formula & symmetry & expt. & functional & result \\
\hline
LiYMg2 & Fm-3m & - & DFT-r2SCAN & density 2.45 g/cm³; cohesive energy 2.26 eV/atom; states at Fermi level 0.64 per eV per atom \\
Cs$_{2}$HgSn & Cmcm & - & DFT-r2SCAN & density 5.20 g/cm³; cohesive energy 1.62 eV/atom \\
LiScZrO4 & Imma & - & DFT-r2SCAN & density 3.90 g/cm³; energy above competing phases 91 meV/atom; cohesive energy 6.61 eV/atom \\
Ti4TaTc4 & I4mm & - & DFT (LDA) & density 9.74 g/cm³; states at Fermi level 0.85 per eV per atom \\
NdCu2Ga2 & I4/mmm & - & DFT-r2SCAN & density 7.72 g/cm³; energy above competing phases 42 meV/atom; states at Fermi level 0.48 per eV per atom \\
MgB$_{2}$N$_{2}$ & R$\bar{3}$m & - & DFT-r2SCAN & density 3.40 g/cm³; energy above competing phases 409 meV/atom; cohesive energy 5.43 eV/atom \\
ε-Ag$_{2}$V$_{4}$O$_{11}$ & - & - & DFT-PBE & density 4.63 g/cm³; energy above competing phases 26 meV/atom; cohesive energy 5.51 eV/atom \\
LaSbN$_{2}$ & P2$_{1}$2$_{1}$2$_{1}$ & - & r2SCAN+rVV10 & density 6.80 g/cm³; energy above competing phases 130 meV/atom; cohesive energy 4.87 eV/atom \\
Tl$_{2}$Bi$_{2}$SnS$_{6}$ & P$\bar{3}$1m & - & r2SCAN+rVV10 & density 6.26 g/cm³; energy above competing phases 54 meV/atom; cohesive energy 3.34 eV/atom \\
RbTiCl$_{3}$ & C2/m & - & r2SCAN+U+rVV10 & density 3.00 g/cm³ \\
V$_{3}$Te & Pm$\bar{3}$n & - & DFT-PBEsol & density 8.17 g/cm³; states at Fermi level 0.64 per eV per atom \\
Si(BO3)Cl & Pc & - & vdW-DF-cx & density 2.05 g/cm³ \\
CsLu2F7 & Cmmm & - & DFT-r2SCAN & density 6.00 g/cm³; energy above competing phases 0 meV/atom; cohesive energy 5.65 eV/atom \\
Ba$_{3}$SiO$_{5}$ & I4/mcm & - & DFT-r2SCAN & density 5.75 g/cm³; energy above competing phases -5 meV/atom; cohesive energy 5.93 eV/atom \\
La$_{2}$GaI$_{2}$ & P$\bar{3}$m1 & - & r2SCAN+rVV10 & density 5.39 g/cm³; energy above competing phases 118 meV/atom; cohesive energy 4.10 eV/atom; states at Fermi level 0.46 per eV per atom \\
Rb$_{2}$AgNbS$_{4}$ & I$\bar{4}$ & - & r2SCAN+rVV10 & density 3.57 g/cm³; cohesive energy 4.11 eV/atom \\
BaZnGe$_{2}$Se$_{6}$ & P1 & - & r2SCAN+rVV10 & density 5.16 g/cm³; energy above competing phases -1 meV/atom; cohesive energy 3.69 eV/atom \\
KAuBr4 & I4/mcm & KAuBr4 (P21/c): density 4.84 g/cm³ (pycnometry) & DFT-PBE & density 4.18 g/cm³; energy above competing phases 37 meV/atom; cohesive energy 2.29 eV/atom \\
MoSi$_{2}$N$_{4}$ & P6$_{3}$/mmc & - & DFT-r2SCAN & density 4.73 g/cm³; energy above competing phases -77 meV/atom; cohesive energy 5.97 eV/atom \\
CeFeGe$_{3}$ & I4mm & - & DFT-PBE & density 7.49 g/cm³; energy above competing phases -28 meV/atom; cohesive energy 4.60 eV/atom; states at Fermi level 0.88 per eV per atom \\
VCoB & P$\bar{6}$2m & - & DFT-PBE & density 7.02 g/cm³; energy above competing phases 30 meV/atom; cohesive energy 6.09 eV/atom; states at Fermi level 0.73 per eV per atom \\
SrPb3 & P63/mmc & - & DFT (LDA) & density 9.97 g/cm³; states at Fermi level 0.57 per eV per atom \\
Hf$_{2}$Zr & Pmmm & - & DFT-r2SCAN & density 11.10 g/cm³; energy above competing phases 18 meV/atom; cohesive energy 6.14 eV/atom; states at Fermi level 0.65 per eV per atom \\
LiCa2VN3 & C2/m & - & r2SCAN+rVV10 & density 3.31 g/cm³; energy above competing phases 33 meV/atom; cohesive energy 4.86 eV/atom \\